Simulation summary

Task: estimate the r²SCAN+U shifted to the HSE06 gap result for CrWO4 in Cmmm.
Answer: calculated optical absorption onset relative to E_g 1.28 eV, photon energy hν at the 10 per micron onset of direct absorption 2.72 eV, linear absorption coefficient (direct transitions, 589 nm) 2.1 per μm and ideal solar cell efficiency η (thickness L = 0.5 μm, direct absorption) 6.6 %

Q: What does r²SCAN give for NbRuPtGa in I-4m2?
A: The Fermi-level DOS including spin-orbit effects is 0.17 per eV per atom.

Task: estimate the r²SCAN result for Ca3Pt in Pnma.
Answer: optical absorption per unit volume of a small spherical particle in water between 400 and 700 nm 45 μm²/μm³ and optical absorption per unit volume of a small spherical particle in water between 700 and 1350 nm 7.7 μm²/μm³

Task: estimate the r²SCAN result for CsHgF2 in P2_1/c.
Answer: enthalpy of formation -2.07 eV atom⁻¹

Q: What does r²SCAN give for Y4PdAg2Al in R-3m?
A: The optical absorption per unit volume of a small spherical particle in water between 400 and 700 nm is 23 μm²/μm³ and the optical absorption per unit volume of a small spherical particle in water between 700 and 1350 nm is 8.2 μm²/μm³.

Task: estimate the r²SCAN result for antiperovskite Ca3GeN.
Answer: absorptive part of the interband relative permittivity at 0.5 eV 9.5, absorptive part of the interband relative permittivity at 0.75 eV 17, absorptive part of the interband relative permittivity at 1 eV 11, absorptive part of the interband relative permittivity at 1.25 eV 5.1, absorptive part of the interband relative permittivity at 1.5 eV 3.3 and absorptive part of the interband relative permittivity at 2 eV 1.6

Q: What does r²SCAN give for La2Ni4Ge3Sb in P4mm?
A: The Re(ε) at 633 nm is 1.0 and the imaginary dielectric function ε_2(633 nm) is 14.

Q: What does r²SCAN give for V4SnC2As in P-6m2?
A: The spectral width of the indefinite-permittivity range is 0.00 eV and the avg. Im ε_inter for λ from 800 to 2500 nm is 43.